D0c Pt3Al, point defect Li(Al), on 1 of 8 sublattice sites; PBEsol; substitution energy: 1.6 eV
NpS2 (001) surface (P4/nmm, #129), 7.5 Å slab; HSE06 (remark: doubtful: it includes the strain energy of another functional's geometry); surface energy: 0.3 J/m²
Cr3Ru (110) surface (P4/mmm, #123), 8.0 Å slab; r²SCAN+rVV10 (remark: doubtful: the run may have ended in a false, metastable or unconverged electronic or spin state); density of states within about 0.2 eV of the Fermi level: 0.992 states/eV per atom; spin polarisation near the Fermi level: 67.39 %; largest spin moment on one atom: 3.684 μB
Sn3PtSSe7 (P1, #1), point defect Te(Se) (site 7 of 7), on 1 of 14 sublattice sites; rev-vdW-DF2; lattice constant a: 3.834 Å; lattice constant b: 6.637 Å; lattice constant c: 12.33 Å; mean distance from the doped site to its 3 nearest neighbours: 2.895 Å; change in volume per atom: 1.720 %
Ge7SbSi16 (P-3m1), far pair; r2SCAN; shortest distance between the two Sb atoms: 4.625 Å
InAl3P3Sb (R3m, #160), point defect V(In)^0, supercell size: 32 atoms, reference: pure elements; MACE-MPA-0 (machine-learned potential); formation energy: 2.7 eV
HfVGe (P4/nmm, #129); r2SCAN; lattice constant a: 3.682 Å; lattice constant c: 7.255 Å; density: 10.20 g/cm³; mean distance to the nearest neighbour: 2.629 Å; shortest distance between two atoms: 2.578 Å
In2AlN2As (Imm2, #44), point defect Sn(In), on 1 of 10 sublattice sites; r2SCAN; lattice constant a: 3.710 Å; lattice constant b: 10.61 Å; lattice constant c: 5.285 Å; mean distance from the doped site to its 3 nearest neighbours: 2.163 Å; change in volume per atom: 0.668 %
CsCaMnCl6 (C2), (100) surface, 6.9 Å film; r2SCAN; electron affinity: 6.0 eV
YI3 (R-3, #148), atomically thin sheet, 1-layer; r²SCAN+D3(BJ); electron affinity: 3.5 eV
ZnGaAsS (R3m, #160), point defect Ge(Ga), on 1 of 13 sublattice sites; r2SCAN; lattice constant a: 3.922 Å; lattice constant c: 19.27 Å; mean distance from the doped site to its 4 nearest neighbours: 2.444 Å; change in volume per atom: 0.614 %
Na3LaCl6 (R-3), (10-10) surface, 8.1 Å film; mBEEF; ionization energy: 7.5 eV
ZrTa2Pt2Se10 (P3m1, #156), point defect V(Pt)^0 (site 1 of 2), calculated in a cell of 45 atoms; r²SCAN+D3(BJ); density of states within about 0.4 eV of the Fermi level: 0.346 states/eV per atom
Zr4CoPd (110) surface (P4/mcc, #124), 9.1 Å slab; r2SCAN; mean distance to the nearest neighbour: 2.642 Å; distance between the film's outermost nuclei: 8.354 Å; shortest distance between two atoms: 2.414 Å
RuCoAl (F-43m, #216), point defect V(Al)^0, calculated in a cell of 24 atoms; PBEsol+DMFT; largest lasting moment of a d shell in the paramagnet: 1.063 μB; largest instantaneous moment of a d shell: 1.745 μB
D022 TaPd3; SOGGA11; density of states within about 0.4 eV of the Fermi level: 0.388 states/eV per atom